Simulation summary

Within rev-vdW-DF2, the reaction Ni(CO)4* → Ni(CO)3* + CO* on Al-terminated Ni2Al3(10-11) (remark: this method puts whole depositions too far uphill; a bond is so stretched that an adsorbate may be little more than its pieces) is found to have a reaction energy with each species adsorbed separately of -0.70 eV.
Within rev-vdW-DF2, the reaction HCl* → Cl* + H* on Si-terminated NbSi2(10-12) precovered with 3.9 SiCl per nm² (1.53 nm² cell) (remark: not checked against measurements) is found to have a reaction energy with each species adsorbed separately of -0.83 eV.
The reaction In-O + H2 → In-H + H-O of one molecule with one In-O bond in amorphous In2O3 (lowest found in a search over such bonds) was studied in r2SCAN+rVV10 (remark: this method missed its lab check on reaction energies; a learned potential made the glass; the search is unsure in glasses with a metal; reducing the cations instead may be far more favourable; the attacked bond doesn't fully break), where its ΔE<sub>rxn</sub> (vs. free molecule + empty glass, negative = favourable) equals -0.44 eV.
Within r2SCAN+rVV10//rev-vdW-DF2, O-O bond scission in adsorbed O<sub>2</sub> to give 2 O* on Rh(211) precovered by 5.6 Cl nm⁻² (1.07 nm² cell) (remark: not checked against measurements; an adsorbed state may be short-lived; the slab's lower magnetic state isn't used) is found to have a reaction energy with each species adsorbed separately of -1.99 eV.
CNH<sub>2</sub>(ads) → CNH(ads) + H(ads) on RuAl(110) with mixed Al/Ru termination was studied in rev-vdW-DF2 (remark: not checked against measurements), where its reaction energy with each species adsorbed separately equals 0.07 eV.
The ligand transfer O* + COCl2 → O-COCl* + Cl*, which hands Cl to a top Al atom (originally bonded to 3 O) on amorphous Al<sub>2</sub>O<sub>3</sub> with an unpassivated surface (1.11 nm² cell) was studied in RPBE//r2SCAN+rVV10 (remark: not checked against measurements; one patch of a glass that a learned potential made; the ligand ends on another atom), where its reaction energy from the separated reactants to the product equals -1.53 eV.
The etch step (*Si)GeF3 + HF(g) + H2O(g) → *SiH + GeF4(g) + H2O(g) (HF breaking the last Ge-Si back bond, with H2O as the proton's relay; once the site has reacted with 2 HF) on Si<sub>0.5</sub>Ge<sub>0.5</sub>(100)-(2×1):H (one H per dimer atom) (at the Ge that starts bonded to F at 1.73, F at 1.75, F at 1.75 and Si at 2.39 Å, whose 2.39 Å bond breaks, 1.22 nm² cell) was studied in rev-vdW-DF2//r2SCAN+rVV10 (remark: not checked against measurements; may include the relief of strain in an etched pit; one random arrangement of the alloy), where its energy of the separated products relative to the separated reactants equals 0.33 eV, its ΔE (separated reactants → adsorbed products) equals -0.47 eV and its desorption energy E<sub>des</sub> of both gas-phase products equals 0.79 eV.
The etch step (*Si)2(*SiI)SiI + H(g) → Si-H-Si, with the radical bridging the two atoms whose bond has parted (H• breaking the Si-Si back bond) on I-terminated Si(100)-(2×1) (one I per dimer atom) (1.18 nm² cell) was studied in rev-vdW-DF2//r2SCAN+rVV10 (remark: not checked against measurements; includes the strain of a crowded layer), where its reaction energy from separated reactants to product equals -1.14 eV.
the reaction SiI3OCH(CH2N(CH3)2)(CH3)* → SiI2OCH(CH2N(CH3)2)(CH3)* + I* on Ni/Si-terminated NiSi(010) (axes b < a < c) was studied in r2SCAN+rVV10//rev-vdW-DF2 (remark: not checked against measurements; the surface itself rearranges), where its reaction energy with each species adsorbed separately equals -1.89 eV.
Within rev-vdW-DF2, the decomposition of surface-bound CH<sub>3</sub>OH to surface-bound CH<sub>2</sub>OH and H on Ir(211) with 12.8 coadsorbed F atoms per nm² (1.09 nm² cell) (remark: not checked against measurements) is found to have a reaction energy with each species adsorbed separately of 0.20 eV.
Within RPBE//rev-vdW-DF2, SiClCH3(ads) → CH3(ads) + SiCl(ads) on HfSi(210) (Si termination, cell axes b < c < a) (remark: not checked against measurements) is found to have a reaction energy with each species adsorbed separately of 1.06 eV.
Within rev-vdW-DF2//r2SCAN+rVV10, the reaction O-SiH2(NHtBu)* + NH2 → O-SiH(NHtBu)* + NH3 (hydrogen abstraction by a radical; following O-H* + SiH2(NHtBu)2 → O-SiH2(NHtBu)* + tBuNH2; the grafted Si is bonded to one O of the surface) on hydroxylated α-cristobalite SiO<sub>2</sub>(101) (single silanols, 4.9 OH/nm²) (1.63 nm² cell) (remark: not checked against measurements) is found to have an energy of the separated products relative to the separated reactants of -0.95 eV, an energy of the adsorbed products relative to the separated reactants, prior to desorption of -1.56 eV and an E<sub>des</sub> of the gas-phase product of 0.62 eV.